DFT results

[GGA-PBE] FeCoNi2 (space group F-43m, no. 216): electronic density of states near the Fermi level (within about 0.2 eV) = 1.143 states/eV per atom, average band velocity magnitude at E_F = 2.163 10⁵ m/s, spin polarization around the Fermi energy = -71.75 %, largest local magnetic moment (spin contribution) = 2.712 μ_B